formula; space group; case; functional; conduction band minimum below the vacuum level [eV]
sodium iron double molybdate (NaFeMo2O8); C2/c, monoclinic; (100) slab, O-terminated, with MoO and O beneath, from the bulk band edges; r2SCAN+U; 6.88
YSc3O6; P2_1/m, monoclinic; (30-1) slab, terminated by 2 O, with O beneath, from the bulk band edges; HSE06 hybrid DFT; 3.12